Calculated properties

r²SCAN+rVV10 run on otherwise H-covered Si(001)-2×1, gain peak (mostly the Ge-H stretch of GeH bonded to Ge and two Si) in the infrared difference spectrum (after less before, reacting groups only, field normal to the surface, 20 cm-1 line width) of the step NH3(g) → NH2* + H* (at the two atoms of one dimer (bare Ge and bare Ge)), 2.4 nm² cell (remark: the product may have lower forms) finished: wave number (harmonic) = 2074 cm⁻¹
DFT-r2SCAN run on α-quartz SiO2 [P3221], C_Si–N_O, charge 0, C1 symmetry, local vibrational mode: the 4th highest of 4, in a phonon gap (remark: its lab check passed, but had no case like this; may lie within the host's longitudinal optical band) finished: wave number within the harmonic approximation = 887 cm⁻¹